At the r²SCAN level, NiFeScP2 (I-4m2, tetragonal) shows an elastic constant (C11) of 280 GPa, an elastic constant (C12) of 73.1 GPa, an elastic constant (C13) of 110 GPa, an elastic constant (C33) of 298 GPa, an elastic constant (C44) of 97.0 GPa and an elastic constant (C66) of 87.3 GPa.